Computed values

Calculations on Ca migration by the vacancy mechanism in Al3Sc (Pm-3m) (on Al's site, paired with a vacancy of Al) with r²SCAN yield a Bader atomic charge of calcium in the transition-state configuration of 1.10 e, a magnetic moment of Ca at the transition state of 0 μB, a relaxation volume at the saddle point of 20.2 Å³, a d_min(Ca-Al) at the TS of 2.96 Å and a d_min(Ca-Sc) at the TS of 2.98 Å.

With harmonic transition-state theory on optB88-vdW//rev-vdW-DF2, we obtain for N(CH3)2* → CH3NCH2* + H* on the Al-terminated D0₂₃ ZrAl3(110) surface (remark: the same calculation in rev-vdW-DF2 missed its lab check on barriers) a log10 of the rate constant of the forward reaction in s⁻¹ at 200 °C of -1.1, a log10 of the rate constant of the forward reaction in s⁻¹ at 300 °C of 1.4, a log10 of the rate constant of the forward reaction in s⁻¹ at 400 °C of 3.3 and a log10(k_rev/s⁻¹) at 300 °C, per site at unit coverages of 8.8.

Calculations on N(O)–Al(In) in bixbyite In2O3 (charge 0, spin 1/2, on the In site with 6 O at a mean 2.18 Å, about C1 symmetry, nucleus: O with 4 In at 2.16 to 2.21 Å, 2.86 Å from the atom with the most spin) with HSE yield an integrated p spin density inside the atomic PAW sphere of 0.028 electrons.

With r²SCAN, we obtain for an O atom (bonded to 1 In, 1 Ga and 1 Zn; 1.89 Å from the defect) at interstitial H (charge +1; as a hydroxyl; nearest metals Zn at 2.4 Å, Zn at 2.5 Å, Zn at 2.6 Å, Ga at 2.9 Å and Zn at 3.2 Å) in amorphous phase of In-Ga-Zn-O with 2:1:3 cation stoichiometry (remark: not checked against measurements; a learned potential made the glass; includes a lasting rearrangement of the glass; without the cell's charged background, about 0.2 eV higher per unit of positive charge; with the core hole its sign may differ) an initial-state chemical shift of the O 1s binding energy from its mean in the defect-free film of 0.26 eV and an initial-state contribution to the O 1s binding energy shift, referenced to the same atom with no defect present of 0.21 eV.

Calculations on the gas-phase reaction NiI2 + SiH4 → NiHI + SiH3I with transition-state theory on CCSD(T)//PBE0-D3(BJ) (remark: not checked against measurements; the saddle lies below the separated products; the program warned about an electronic state; a large T1 diagnostic; oxidative addition wasn't searched) yield a log10 of the effective first-order rate constant in s⁻¹ for 100 Pa of coreactant at 200 °C of -4.8, a log10 of the effective first-order rate constant in s⁻¹ for 100 Pa of coreactant at 300 °C of -3.2 and a log10 of the effective first-order rate constant in s⁻¹ for 100 Pa of coreactant at 400 °C of -2.0.

Calculations on the gas-phase formation of HfH4 and SiH3OCH3 from HfH3(CH3O) and SiH4 via ligand exchange with transition-state theory with Eckart tunneling on PW6B95-D3(BJ)//ωB97X-D3(BJ) (remark: not checked against measurements; in ωB97M-V at 300 °C it's limited by the products' separation, so only an upper bound) yield a decadic logarithm of the reaction rate constant in cm³ per molecule per second at 100 °C in the high-pressure limit of -29.3, a decadic logarithm of the reaction rate constant in cm³ per molecule per second at 200 °C in the high-pressure limit of -25.0, a decadic logarithm of the reaction rate constant in cm³ per molecule per second at 300 °C in the high-pressure limit of -22.2 and a decadic logarithm of the reaction rate constant in cm³ per molecule per second at 400 °C in the high-pressure limit of -20.2.

With HSEsol, we obtain for Nb(Hf)–In(Hf) in monoclinic HfO2 (energetically preferred configuration in each charge state) (remark: not checked against measurements) a (+1/0) CTL above the VBM of 0.34 eV, a linear pressure coefficient of ε(+1/0) − E_VBM of 4 meV/GPa and a shift per unit pressure of the (+1/0) trap depth measured from the conduction band edge, EC − ET of 8 meV/GPa.

Calculations on Pt on Zr's site in monoclinic ZrO2 (P21/c) (charge +1, spin 1/2, about C1 symmetry, nucleus: Zr with 7 O at 2.04 to 2.34 Å, 2.34 Å from the atom with the most spin) with DD-PBE0 on HSE06 geometries (remark: hardly checked against measurements for such a metal; the isotropic part is numerically unsure by about 3 MHz; the isotropic part lacks core polarization) yield a ⁹¹Zr isotropic hyperfine coupling constant of 5.11 MHz.

Calculations on the (0001) surface of β-Si3N4 bearing 6.0 OH and 6.0 NH per nm², after 6.0 OH per nm² were replaced by Br (lateral cell area of 1.50 nm²) with r2SCAN+rVV10 (remark: the starting surface has a lower form) yield an average Bader charge on added Br atoms coordinated to 1 Si of -0.72 e and an average Br–Si bond length of added Br bonded to 1 Si of 2.242 Å.

Calculations on Mg(B)–C(B) in h-BN (at the measured lattice, charge -1, spin 1/2, about C1 symmetry, nucleus: N with 1 C at 1.41 Å and 2 B at 1.43 to 1.46 Å, 1.41 Å from the atom with the most spin) with r2SCAN on HSE06 geometries (remark: this charge is never the stable one; in a test radical the isotropic part was over 25% off the all-electron value) yield a ¹⁴N isotropic hyperfine coupling constant of -2.36 MHz and an axial part b of the ¹⁴N hyperfine interaction (A∥ = a_iso + 2b) of 0.62 MHz.

Calculations on an isolated Ni adatom on Rh(111) under 1.5% biaxial tensile strain with RPBE (remark: the same calculation in r2SCAN+rVV10 missed its lab check on metal adatoms) yield an adsorption energy relative to the free atom (negative = bound) of -3.220 eV.

With rev-vdW-DF2, we obtain for the reaction HfHCpCl2* → HfCpCl2* + H* on Hf/N-terminated HfN(100) (remark: this method missed its lab check) a forward activation barrier from the adsorbed reactant of 1.03 eV.

Calculations on SiH4 adsorbed on Mo(321) with a precoverage of 3.6 N(CH3)2 nm⁻² (simulation cell of 1.11 nm² in the surface plane) with optB88-vdW//rev-vdW-DF2 (remark: the same calculation in rev-vdW-DF2 missed its lab check on clean surfaces; an adsorbed state may be short-lived; only a state on top of the layer, and a chemisorbed one may have been missed; it may split as it lands) yield an adsorption energy (negative values indicate binding) of -0.26 eV.

Calculations on P on N's site next to interstitial F in wurtzite GaN (P63mc) (net spin 0 μB at charge +3 and 1 μB at charge +2, in a metastable form at charge +3) with HISS (remark: it has rearranged away from the named sites; one charge is never the lowest (negative U); such barriers missed their lab check, and real ones can be far lower) yield a classical hole-capture energy barrier from the crossing of the configuration-coordinate curves, initial charge +2 of 0.02 eV and a Marcus barrier for valence-band hole capture by the +2 charge state of 0.02 eV.

With optB88-vdW//rev-vdW-DF2, we obtain for the reaction Cu(CF2C(O)CHC(CF3)O)(hfac)* → Cu(CF2C(O)CHC(CF3)O)* + hfac* on Al/Cu-terminated η2-CuAl(001) (axes b < c < a) (hfac: hexafluoroacetylacetonate) (remark: this method puts whole depositions too far uphill) a reaction energy relative to isolated adsorbed species, without coadsorbate interactions of -0.75 eV.

Calculations on the scission of the Si-N bond of SiF3-NHSiH3 (a Si3N4 model cluster) by OH⁻ in aqueous solution (1 extra explicit H2O, 1 M etchant, associative mechanism) with DLPNO-CCSD(T)/CBS//B3LYP-D4 plus ωB97M-V/SMD solvation (remark: this method missed its lab check; the change with temperature is unreliable; with so few waters the barrier may be far off; ωB97M-V's Si-N barriers are far below those from measured etch rates) yield a common logarithm of the transition-state theory (TST) rate per bond per second in 1 molar etchant at 80 °C of 1.4.